Simulation summary

| Compound | Symmetry | Theory | Result |
|---|---|---|---|
| RbCuMn2Cl8 | P-3 | r2SCAN+U+rVV10 | hole effective density of states (Nv) at 300 K 9.8e+19 cm^-3; energy offset ΔE to the next same-spin valence band 0.01 eV; ΔE to VB top of opposite spin 0.50 eV |
| silver magnesium tungsten oxide (AgMg₂WO₆) | P1, no. 1 | DFT-r2SCAN | hole effective density of states (Nv) at 300 K 5.6e+19 cm^-3; energy offset ΔE to the next same-spin valence band 0.38 eV; ΔE to VB top of opposite spin 0.05 eV |
| Ga6Cr4Se15 | Cm | DFT-r2SCAN | hole effective density of states (Nv) at 300 K 4e+19 cm^-3; energy offset ΔE to the next same-spin valence band 0.11 eV; ΔE to VB top of opposite spin 0.27 eV |
| bismuth manganese scandium oxide (BiMn₂ScO₆) | R3, no. 146 | r2SCAN+U | hole effective density of states (Nv) at 300 K 5.9e+19 cm^-3; energy offset ΔE to the next same-spin valence band 0.25 eV; ΔE to VB top of opposite spin 0.93 eV |
| calcium silver neptunium sulfide (CaAg₂NpS₄) | I4̄m2, no. 119 | DFT-r2SCAN | hole effective density of states (Nv) at 300 K 5.5e+19 cm^-3; energy offset ΔE to the next same-spin valence band 0.01 eV; ΔE to VB top of opposite spin 0.02 eV |
| europium lutetium silver telluride (EuLuAgTe₃) | Cmcm, no. 63 | r2SCAN+rVV10 | hole effective density of states (Nv) at 300 K 9.4e+20 cm^-3; energy offset ΔE to the next same-spin valence band 0.00 eV; ΔE to VB top of opposite spin 0.64 eV |
| cerium chromium fluoride (CeCrF₅) | C2/c, no. 15 | r2SCAN+U | hole effective density of states (Nv) at 300 K 1.1e+21 cm^-3; energy offset ΔE to the next same-spin valence band 0.00 eV |
| lanthanum beryllium plutonium nitride (LaBePuN₃) | P1̄, no. 2 | DFT-r2SCAN | hole effective density of states (Nv) at 300 K 6.4e+20 cm^-3; energy offset ΔE to the next same-spin valence band 0.00 eV; ΔE to VB top of opposite spin 0.86 eV |
| Cs3AcU2Se6 | C2/m | r2SCAN+rVV10 | hole effective density of states (Nv) at 300 K 4.5e+20 cm^-3; energy offset ΔE to the next same-spin valence band 0.00 eV; ΔE to VB top of opposite spin 2.29 eV |
| Ba1 F4 Mo1 O1 | Pbcm, no. 57 | r2SCAN+U | hole effective density of states (Nv) at 300 K 4.5e+20 cm^-3; energy offset ΔE to the next same-spin valence band 0.00 eV; ΔE to VB top of opposite spin 2.71 eV |
| Lu2V2O7 | P1 | r2SCAN+U | hole effective density of states (Nv) at 300 K 8.5e+19 cm^-3; energy offset ΔE to the next same-spin valence band 0.02 eV; ΔE to VB top of opposite spin 2.58 eV |
| Fe3 O20 P6 | C222₁, no. 20 | r2SCAN+U | hole effective density of states (Nv) at 300 K 2.6e+20 cm^-3; energy offset ΔE to the next same-spin valence band 0.00 eV; ΔE to VB top of opposite spin 0.05 eV |
| C₂₆H₃₈N₄NiO₄ | P1̄, no. 2 | r2SCAN+rVV10 | hole effective density of states (Nv) at 300 K 2.4e+20 cm^-3; energy offset ΔE to the next same-spin valence band 0.31 eV; ΔE to VB top of opposite spin 0.17 eV |
| potassium zinc plutonium oxide (K₂ZnPu₃O₁₂) | P1̄, no. 2 | DFT-r2SCAN | hole effective density of states (Nv) at 300 K 8.4e+20 cm^-3; energy offset ΔE to the next same-spin valence band 0.60 eV; ΔE to VB top of opposite spin 0.69 eV |
| Br4 Cs2 I2 Nb1 | I4/mmm, no. 139 | r2SCAN+rVV10 | hole effective density of states (Nv) at 300 K 2.5e+19 cm^-3; energy offset ΔE to the next same-spin valence band 1.77 eV; ΔE to VB top of opposite spin 1.28 eV |
| Na3InCr2Se6 | C2/m | DFT-r2SCAN | hole effective density of states (Nv) at 300 K 6.6e+19 cm^-3; energy offset ΔE to the next same-spin valence band 0.00 eV; ΔE to VB top of opposite spin 0.08 eV |
| potassium neptunium oxide (KNp₃O₉) | Pm, no. 6 | DFT-r2SCAN | hole effective density of states (Nv) at 300 K 2.1e+20 cm^-3; energy offset ΔE to the next same-spin valence band 0.69 eV; ΔE to VB top of opposite spin 1.28 eV |
| lithium manganese tantalum oxide (Li₃MnTaO₆) | C2, no. 5 | r2SCAN+U | hole effective density of states (Nv) at 300 K 1.5e+20 cm^-3; energy offset ΔE to the next same-spin valence band 0.15 eV; ΔE to VB top of opposite spin 0.31 eV |
| tavorite-type LiV(PO₄)F | - | r2SCAN+U | hole effective density of states (Nv) at 300 K 2.8e+20 cm^-3; energy offset ΔE to the next same-spin valence band 0.15 eV; ΔE to VB top of opposite spin 1.86 eV |
| Y2NiB4O10 | P21/c | r2SCAN+U | hole effective density of states (Nv) at 300 K 2.2e+20 cm^-3; energy offset ΔE to the next same-spin valence band 0.00 eV; ΔE to VB top of opposite spin 0.40 eV |
| rubidium lithium uranium chloride (RbLiUCl₅) | C2/c, no. 15 | r2SCAN+U | hole effective density of states (Nv) at 300 K 9.2e+20 cm^-3; energy offset ΔE to the next same-spin valence band 0.00 eV |
| silver copper fluoride (Ag₆CuF₈) | C2/m, no. 12 | DFT-r2SCAN | hole effective density of states (Nv) at 300 K 1.1e+21 cm^-3; energy offset ΔE to the next same-spin valence band 0.31 eV; ΔE to VB top of opposite spin 0.36 eV |
| Na4LiFeF8 | Cmmm | r2SCAN+U | hole effective density of states (Nv) at 300 K 7.2e+20 cm^-3; energy offset ΔE to the next same-spin valence band 0.21 eV; ΔE to VB top of opposite spin 0.70 eV |
| C₈H₂₄Cl₂CuN₄O₈ | P1̄, no. 2 | r2SCAN+rVV10 | hole effective density of states (Nv) at 300 K 7.3e+20 cm^-3; energy offset ΔE to the next same-spin valence band 1.33 eV; ΔE to VB top of opposite spin 0.94 eV |